Crystal	System	Method	Remark	E_ad (negative values indicate attraction to the surface) [eV]
Hf(NEtMe)4 adsorbed on amorphous SiO2 with 4.1 OH per nm²	molecular adsorption, coverage 0.69 nm⁻²	ωB97M-V//r²SCAN+rVV10	the same calculation in r2SCAN+rVV10 missed its lab check; one small patch, and a learned potential made the glass; the surface is metastable, as it has a lower form; at best metastable, as a reacted form is lower in r2SCAN+rVV10	-1.72